First-principles data

When Ru2CuAl3 (P4/mmm) is calculated with GGA-PBEsol, the volume is 13.1 A^3/atom.

We ran r²SCAN on Ca₃RhCu (P2₁/m) and found that its volume is 24.7 A^3/atom.

When Y6Ir3CoNi2Zn3 (Imm2) is calculated with PET-OMat-S (machine-learned potential), the volume is 19.5 A^3/atom.

When RuCoPbO₆ (P312) is calculated with CHGNet 0.3.0 (machine-learned potential), the volume is 13.1 A^3/atom.

When MoPt₂Cu (Cmmm) is calculated with EAM (force field), the volume is 14.3 A^3/atom.

When La₄NiPt₃Sn₂ (Cm) is calculated with MACE-MPA-0 (machine-learned potential), the volume is 24.9 A^3/atom.

We ran GGA-PBEsol on Co₂AlSi₂ (C2/m) and found that its volume is 12.0 A^3/atom.

We ran r²SCAN on Pd₄Cd₅ (I4/mmm) and found that its volume is 17.5 A^3/atom.